Simulation summary

compound  symmetry  system  functional  remark  result
the aqueous cleavage of the Ge-Ge bond of Ge(GeH3)(OH)2-GeH3 (a cluster model of germanium) by water (helped by NH3)  -  3 further explicit waters, etchant at 1 mol/L, associative path  LC-ωPBE-D3(BJ)/SMD//B3LYP-D4  this method missed its lab check; the change with temperature is unreliable; ωB97M-V's barriers for Ge and SiGe are far above those from measured etch rates  log10 of the Eyring rate per bond in s⁻¹ (80 °C, 1 mol/L of etchant) -5.0
fluorine incorporated in place of oxygen in an amorphous InGaZnO₄ network quenched at 3 kelvin per picosecond  -  first shell of the O site before the defect is introduced: Zn at 1.98 Å, In at 2.15, 2.17 and 2.19 Å  r²SCAN  a learned potential made the glass; not checked against measurements; one site in one model  transition level below conduction band (+1/-1) -1.44 eV
intermetallic LiRh₃  Imm2  structure optimized with r2SCAN, axes chosen so that b > c > a  PBEsol + Boltzmann transport with a constant mean free path  the same calculation in r2SCAN missed its lab check; so anisotropic that a polycrystal's value can lie far from the mean  apparent carrier density from the size of the mean Hall coefficient at 295 K 6.89 ×10²² cm⁻³; Hall mobility at 295 K per nm of mean free path 1.39 cm²/(V s)
gaseous MgEt(OH)⁺  -  doublet, cation of: ethyl(hydroxo)magnesium  ωB97X-D3(BJ)  -  Hirshfeld charge on the Mg atom 0.90 e; Hirshfeld charge on the ethyl ligand 0.42 e; Hirshfeld charge on the hydroxo ligand -0.33 e; Hirshfeld spin population on the Mg atom 0.13; Hirshfeld spin population on the ethyl ligand 0.86; Hirshfeld spin population on the hydroxo ligand 0.01
gaseous MgH(OEt)  -  name: ethoxohydridomagnesium  binary-encounter-Bethe (BEB) theory on Hartree-Fock orbitals with an ωB97M-V threshold  not checked against measurements  total electron-impact ionization cross section at 70 eV 11.0 Å²; total electron-impact ionization cross section at 100 eV 10.6 Å²; total electron-impact ionization cross section at 200 eV 8.30 Å²; total electron-impact ionization cross section at 500 eV 4.82 Å²; total electron-impact ionization cross section at 1000 eV 2.91 Å²
the aqueous cleavage of the Si-Si bond of Si(SiH3)(OH)2-SiH3 (a cluster model of silicon) by F⁻  -  3 further explicit waters, etchant at 1 mol/L, associative path  r²SCAN-D4/SMD//B3LYP-D4  this method missed its lab check  Gibbs energy barrier at 25 °C (largest rise from the reactants or any minimum reached first) 42.5 kJ/mol; log10 of the Eyring rate per bond in s⁻¹ (25 °C, 1 mol/L of etchant) 5.4
Ba-doped, O-deficient tetragonal HfO₂ (P42/nmc) with Ba on 3.12% of cation sites and compensating vacancies on 1.56% of O sites  -  on a (001) polar-phase template at -2% epitaxial strain, in its own energetically favored orientation, one Hf₃₁BaO₆₃ quasirandom configuration  r²SCAN+rVV10  not checked against measurements; the tetragonal cell is distorted, and is tetragonal only on average  shortest edge of the pseudocubic cell 4.919 Å; middle edge of the pseudocubic cell 5.148 Å; longest edge of the pseudocubic cell 5.169 Å
wurtzite CoO(0001) with 5.7 bridging OH per nm² (a model of native cobalt oxide)  -  reaction Ru(tmm)(CO)3 → C7H5O3Ru* + H* (by C-H scission, and then H2O leaves to the gas; Ru(tmm)(CO)3 = tricarbonyl(trimethylenemethane)ruthenium) at a full inhibitor layer of acetylacetone (enol) (bound by Hacac + OH* → C5H7O2* + H2O; 2.8 per nm²), 1.40 nm² surface unit cell  r²SCAN+rVV10  -  reacting H-O distance at the transition state 1.07 Å; reacting C-Co distance at the transition state 2.86 Å; reacting C-H distance at the transition state 1.65 Å; reacting O-Co distance at the transition state 3.13 Å
Si(100)-(2×1):H with one H on each dimer atom  -  etch step (*Si)2(*SiH)SiH + HF(g) → (*Si)2(*SiH)SiF + H2(g) (HF replacing H), surface unit cell of 1.18 nm²  transition-state theory on r²SCAN+rVV10  this method missed its lab check on barriers  log10 of the rate of crossing the barrier in s⁻¹ (from the gas at 1 Torr, per free site, 25 °C) -14.4; log10 of the rate of crossing the barrier in s⁻¹ (from the gas at 1 Torr, per free site, 250 °C) -6.8; log10 of the rate of crossing the barrier in s⁻¹ (from the gas at 1 Torr, per free site, 600 °C) -2.6; log10 of the rate constant of crossing the barrier in s⁻¹ (from the adsorbed state, 25 °C) -8.8; log10 of the rate constant of crossing the barrier in s⁻¹ (from the adsorbed state, 250 °C) 0.2
CH adlayer on Si-terminated MnP-type RhSi(011) (b < a < c)  -  1.58 nm² surface supercell  optB88-vdW//rev-vdW-DF2  not checked against measurements; the surface itself rearranges  mean formation energy per adsorbate (12.0 per nm², against CH4(g) and H2(g)) 2.05 eV; mean formation energy per adsorbate (12.6 per nm², against CH4(g) and H2(g)) 2.17 eV
gas-phase electron-impact dissociative ionization e + Nb(SiH₃)Cl₄ → NbCl₄⁺ + SiH₃ + 2e  -  -  ωB97M-V//ωB97X-D3(BJ)  not checked against measurements  thermochemical threshold energy at 0 K 9.29 eV
a-InGaZnO (In:Ga:Zn = 3:1:1)  -  O atom (bonded to 2 In and 1 Ga; to 2 In and 2 Ga without the defect; 3.73 Å from the defect) at interstitial H (charge -1; as a hydroxyl; nearest metals Ga at 2.4 Å, Zn at 2.7 Å, Ga at 2.8 Å, Zn at 2.8 Å and Zn at 3.0 Å)  LAK on r²SCAN geometries  such values missed their lab check; a learned potential made the glass; it may ionize in a larger cell; metals trap two of the electrons, and in HSE06 such forms are almost never as stable as charge +1; includes a lasting rearrangement of the glass  quadrupole coupling C_Q of ¹⁷O 3.26 MHz
interstitial H in a heterostructure of amorphous Ta₂O₅ between TiN(001) electrodes carrying 5.2 extra O per square nanometre  -  2.4 Å from the terminating plane of the electrode at interface 1, density per area 8.6×10¹³ cm⁻²  LAK  one site in one model; not checked against measurements  formation energy at the electrode's Fermi level (against H2 molecules) -0.24 eV
gas-phase reaction IrF₆ + CH₃OH → Ir(CH₃O)F₅ + HF  -  -  transition-state theory with Eckart tunneling on ωB97M-V//ωB97X-D3(BJ)  this method missed its lab check on rates; strong spin-orbit coupling is left out  log10 of the reaction probability per collision (100 °C, high-pressure limit) -13.2; log10 of the reaction probability per collision (200 °C, high-pressure limit) -11.0; log10 of the reaction probability per collision (300 °C, high-pressure limit) -9.5; log10 of the reaction probability per collision (400 °C, high-pressure limit) -8.5
amorphous SiO2 with 4.1 OH per nm²  -  reaction O-H* + CoCp(CO)2 → O-Co(CO)2* + CpH (CoCp(CO)2 = dicarbonyl(cyclopentadienyl)cobalt), 1.45 nm² cell  ωB97M-V//r²SCAN+rVV10  not checked against measurements; one patch of a glass that a learned potential made; other bonds change too; the slab has a lower form  reaction energy (from the separated reactants to the adsorbed products) 0.18 eV; reaction energy (from the separated reactants to the separated products) 0.86 eV; desorption energy of the gaseous product 0.68 eV
the aqueous equilibrium [Cu(C2H7O7P2)(H2O)4]⁺ ⇌ [Cu(C2H6O7P2)(H2O)3] + H2O + H⁺  -  ligand, in any protonation state: 1-hydroxyethane-1,1-diphosphonate  PBE0-D3(BJ)/SMD//B3LYP-D4 with no outer waters and a literature proton hydration energy  the same calculation in ωB97M-V/SMD missed its lab check; the method's mean absolute error on like measurements is 4.1 log units  pKa at 25 °C -3.0
CH₃CH₂CH₂N(CH₃)CH₃(ads) on Al-terminated CuAl₂(001), θ phase  -  -  detailed balance with unit sticking on optB88-vdW//rev-vdW-DF2  the same calculation in rev-vdW-DF2 missed its lab check on binding energies  log10 of the desorption rate constant in s⁻¹ (200 °C) 6.6; log10 of the desorption rate constant in s⁻¹ (300 °C) 8.5; log10 of the desorption rate constant in s⁻¹ (400 °C) 9.8
H2O adsorbed on GaAs(100)-(2×2), ending in As-S pairs  -  non-dissociative adsorption, θ = 0.78 nm⁻²  HSE06-D3//r²SCAN+rVV10  not checked against measurements  adsorption energy (negative if bound) -0.42 eV
hydroxylated monoclinic ZrO2(-111), with 4.5 bridging OH per nm²  -  reaction O-H* + MoCl5 → O-MoCl4* + HCl, 1.33 nm² cell  rev-vdW-DF2//r²SCAN+rVV10  not checked against measurements  reaction energy (from the separated reactants to the adsorbed products) -2.85 eV; reaction energy (from the separated reactants to the separated products) -2.30 eV; desorption energy of the gaseous product 0.55 eV
gaseous GeCl2(OtBu)⁻  -  singlet, anion of: (tert-butoxo)dichlorogermanium  ωB97X-D3(BJ)  -  Hirshfeld charge on the Ge atom 0.13 e; Hirshfeld charge on each Cl atom -0.37 e; Hirshfeld charge on the tert-butoxo ligand -0.41 e
gaseous ZrF(NMe2)2  -  name: bis(dimethylamido)fluorozirconium  B2GP-PLYP-D3(BJ)//ωB97X-D3(BJ)  not checked against measurements  vertical ionization energy 5.85 eV; adiabatic ionization energy 5.78 eV; vertical electron affinity 0.29 eV; adiabatic electron affinity 0.35 eV; anion vertical detachment energy 0.35 eV
N-doped tetragonal (P42/nmc) ZrO₂ with N on 3.12% of anion sites and charge-compensating O vacancies on 1.56% of O sites  -  Zr₃₂O₆₁N₂ cell, energetically most favorable orientation of this phase when held to the polar phase's (111) plane at +2% equibiaxial strain  r²SCAN  not checked against measurements; the tetragonal cell is distorted, and is tetragonal only on average  shortest edge of the pseudocubic cell 5.124 Å; middle edge of the pseudocubic cell 5.152 Å; longest edge of the pseudocubic cell 5.260 Å
AlMe2Cl adsorbed on bare monoclinic HfO2(-111)  -  non-dissociative adsorption, θ = 0.76 nm⁻²  RPA@PBEsol//r²SCAN+rVV10  not checked against measurements; counts from the monomer, though the vapour can be largely dimers  adsorption energy (negative if bound) -2.68 eV
a-InGaZnO (In:Ga:Zn = 10:1:1)  -  O atom (of a hydroxyl; neighbours Zn at 2.16 Å (which has 4 O), In at 2.31 Å (6 O), In at 2.34 Å (6 O); H at 0.980 Å; 0.98 Å from the defect) at interstitial H (charge -1; as a hydroxyl; nearest metals Zn at 2.5 Å, In at 2.6 Å, In at 2.6 Å, In at 3.0 Å and In at 3.3 Å)  HSE06 on r²SCAN geometries  such values missed their lab check; a learned potential made the glass; it may ionize in a larger cell; metals trap two of the electrons, and in HSE06 such forms are almost never as stable as charge +1  quadrupole coupling C_Q of ¹⁷O -5.56 MHz; field-gradient asymmetry η 0.87